tetragonal AlNiPt2 (P4/mmm)
functional: GGA-PBEsol
remark: doubtful: the cell and its end members may not have kept one structure
ΔE_mix vs. P4/mmm NiPt and P4/mmm AlPt: -166.8 meV/atom